DFT results

When AuNi7PdAgSr2 (space group P-6m2) is calculated with r²SCAN, the volume is 16.1 Å³ per atom.
When the (1 0 0) Al3Ga2Mg2 surface (space group C2/m) (9.5 Å thick) is calculated with LDA, the density of states within about 0.2 eV of the Fermi level is 0.287 states/eV per atom.
We ran r²SCAN on a neutral Pb antisite on the S site (next to 6 Pb) in Pb2BaS3 (space group P-3m1) (24-atom supercell, referenced to the pure elements) and found that its formation energy is 3.63 eV.
When Cd2ZnMgLi4As4 (space group I-42m) is calculated with HSE06, the formation energy is -0.66 eV per atom.
When Al8CaSr3 (space group P3m1) is calculated with LDA, the density of states within about 0.4 eV of the Fermi level is 0.503 states/eV per atom.
We ran PET-MAD-S 1.6 (machine-learned potential) on TiBaF6 (space group R-3m) and found that its formation energy is -4.01 eV per atom.
When a Bi substitutional on Te (next to 2 Ba and 2 La) in La2BaTe4 (space group Cmcm) (1-in-16 replacement) is calculated with r²SCAN, the substitution energy is 2.54 eV.
When an Au substitutional on Zn in ZnZrSc4 (space group P4/mmm) (1-in-4 replacement) is calculated with r2SCAN+SOC, the density of states within about 0.4 eV of the Fermi level is 1.234 states/eV per atom.
We ran r²SCAN on the (1 1 0) AgMg2Ca3 surface (space group P4/mmm) (7.9 Å thick) and found that its surface energy is 0.64 J/m².
We ran MS-B86bl on Rh2NiAl3 (space group P4/mmm) and found that its calculated band gap is 0.00 eV.
We ran AM05 on a neutral S-on-Zn antisite (site 2 of 2) in MgZn2S3 (space group P31m) (36-atom cell, from the pure elements) (remark: doubtful: it includes the strain energy of another functional's geometry) and found that its formation energy is 3.76 eV.
When the (1 1 0) Co2La4Mg3 surface (space group P2/m) (6.6 Å thick) is calculated with HSE03, the calculated band gap is 0.00 eV.
When Cl substituting for S in In2S2Te (space group I41md) (1 in 12) is calculated with HSE06, the calculated widest gap near the Fermi level is 1.584 eV and the calculated gap between filled and empty levels is 0.000 eV.
When the (1 0 0) CdPd2Ce2 surface (space group P4/mbm) (3.8 Å thick) is calculated with PBEsol+SOC, the surface energy is 1.35 J/m².
We ran PBEsol on the (11-20) surface of SrCuBi (space group P63/mmc) (9.2 Å film) and found that its ionization potential is 3.71 eV.
When NpSbSe (space group P4/nmm) is calculated with AM05+SOC, the density of states within about 0.4 eV of the Fermi level is 1.759 states/eV per atom, the largest spin moment on one atom is 3.328 μB and the largest orbital moment on one atom, in size is 3.222 μB.
When a neutral Zr antisite on the Ru site (next to 4 Hf and 4 Zr) in Ru4ZrHf3 (space group Pmmm) (32-atom supercell, referenced to the pure elements) is calculated with PBEsol, the formation energy is 2.53 eV.
We ran r²SCAN on the (001) surface of HfTi4C5 (space group I4/m) (8.7 Å film) and found that its density of states within about 0.2 eV of the Fermi level is 0.174 states/eV per atom.
When P substituting for O (site 5 of 7) in Zn3Mo2O9 (space group P21/m) (1 in 36) is calculated with DD-r2SCANH, the calculated widest gap near the Fermi level is 3.042 eV, the calculated gap between filled and empty levels is 3.042 eV, the net spin moment of the cell is 1 μB and the largest spin moment on one atom is 0.352 μB.
We ran LDA+U+SOC on a Mn substitutional on In in chalcopyrite InCuTe2 (Mn doping level: 25%) (remark: doubtful: the moment doesn't fit the electron count, so bands are partly filled on this k-mesh) and found that its net spin moment of the cell is 4.388 μB, its largest spin moment on one atom is 4.422 μB and its largest orbital moment on one atom, in size is 0.019 μB.
When the (010) surface of Ag4SiSe4 (space group Cm) (17.6 Å film) is calculated with vdW-DF-cx, the electron affinity is 5.34 eV.
We ran r²SCAN on the neutral Au self-interstitial in SnIn2Ag12Au (space group P4mm) (32 atoms/cell) and found that its density of states within about 0.4 eV of the Fermi level is 0.268 states/eV per atom.
We ran r²SCAN on Ta3W2Mo (space group P4/mmm) and found that its lattice constant a is 3.226 Å, its lattice constant c is 9.683 Å, its density is 16.58 g/cm³, its mean distance to the nearest neighbour is 2.792 Å and its shortest distance between two atoms is 2.788 Å.
When the (11-20) AgAuSr surface (space group P-6m2) (11.8 Å thick) is calculated with PBEsol, the surface energy is 0.84 J/m².